Computed values

Pb2ZrTiO6 (PZT 50/50) (No. 123), at 7.5 gigapascals
functional: PBE
(V − V0)/V0: -4.099 %

Co2CO (P-6m2)
functional: SevenNet-0 (machine-learned potential)
lowest zone-center optical phonon frequency (negative if imaginary): -324.4 cm^-1

ZrHfN2 (No. 187), ε_[1-100] = +1.6%, uniaxial
functional: PBE
remark: doubtful
average band velocity magnitude at EF: 4.676 10⁵ m/s

HgCd4S5 (No. 156), ε_[0001] = -0.8%, uniaxial
functional: PET-OMAD-S (machine-learned potential)
volume: 24.8 A^3/atom

Sn2S3Se (No. 26), ε_[010] = +1%, uniaxial
functional: HSE06@PBE
calculated band-gap energy: 1.33 eV

omega-Nb (P6/mmm)
functional: PBE
average DOS within approximately ±0.2 eV of the Fermi level: 0.927 states/eV per atom
average band velocity magnitude at EF: 4.641 10⁵ m/s

Cr3Te (No. 225)
functional: LDA
magnetic moment per atom: 0.20 μ_B/atom

MoTiSeTe3, 2D slab
functional: PBEsol
enthalpy of formation: -0.49 eV atom⁻¹

full-Heusler Pd2MnGe, (001)-plane biaxial strain: -1.5%
functional: WC
average DOS within approximately ±0.2 eV of the Fermi level: 0.510 states/eV per atom
average band velocity magnitude at EF: 5.422 10⁵ m/s
spin polarisation of the electronic states near the Fermi level: -11.00 %
largest on-site spin moment: 3.775 μ_B

Si2GeO6 (No. 5)
functional: GLLB-SC
calculated band-gap energy: 7.86 eV

NiCl2 (nickel(II) chloride) (No. 12)
functional: rev-vdW-DF2
remark: not the ground state; doubtful
CBM effective mass: 1.23 m_0

ScMn2Si2 (Pbcm)
functional: PBE
largest on-site spin moment: 2.270 μ_B

Ti2Cu2Rb2PN3 (No. 42)
functional: SevenNet-0+D3(BJ) (machine-learned potential)
enthalpy of formation: -0.49 eV atom⁻¹

Nb2Ta2AsP3 (No. 8), biaxially strained by +2.4% in the (010) plane, cell otherwise fixed
functional: PBEsol
average nearest-neighbor distance: 2.560 Å
minimum first-shell distance around Nb: 2.558 Å
largest Nb–ligand distance in the first coordination shell: 2.642 Å

FeGaO2Br2, sheet
functional: HSE06
calculated band-gap energy: 2.76 eV

SnPt2Se6 (P-3m1), +1% biaxial strain in the (0001) plane
functional: optB88-vdW
average DOS within approximately ±0.2 eV of the Fermi level: 0.117 states/eV per atom

MoTaSe4 (No. 10)
functional: LDA
volume: 20.0 A^3/atom

SnGeSi2N4 (No. 82)
functional: r2SCAN
average DOS within approximately ±0.2 eV of the Fermi level: 0.107 states/eV per atom

AlGaIn2O6 (No. 8)
functional: HSE06@PBE
calculated band-gap energy: 3.03 eV

SiSn (No. 225)
functional: PBE
remark: doubtful: it includes the strain energy of another functional's geometry
E − E(P-3m1): 99.89 meV atom⁻¹

ReMoTe4 (No. 160)
functional: rev-vdW-DF2
average DOS within approximately ±0.2 eV of the Fermi level: 0.721 states/eV per atom

ZrO2 (P42/nmc), +3% uniaxial strain along [110], other dimensions held
functional: PBE0
calculated min. direct gap: 6.299 eV
expt.: ZrO2 (tetragonal, P42/nmc): smallest direct gap 5.87 eV (film, nanostructure, 5 nm layers in Al2O3 nanolaminate, Al2O3 absorption subtracted, optical transmission and reflection)

Pt7TiSi5Ge3 (No. 6), ε_[100] = +2.25%, uniaxial
functional: LDA
average DOS within approximately ±0.4 eV of the Fermi level: 0.413 states/eV per atom
ΔE vs. the undeformed cell: 3.188 meV atom⁻¹
uniaxial stress (tension positive): 2.867 GPa

Sn3SiO8 (No. 148), (0001)-plane biaxial strain: +2.4%
functional: PBEsol
cell length a: 7.073 Å
c: 8.711 Å
density: 6.760 g/cm^3
average nearest-neighbor distance: 1.938 Å
minimum first-shell distance around Sn: 2.051 Å
largest Sn–ligand distance in the first coordination shell: 2.199 Å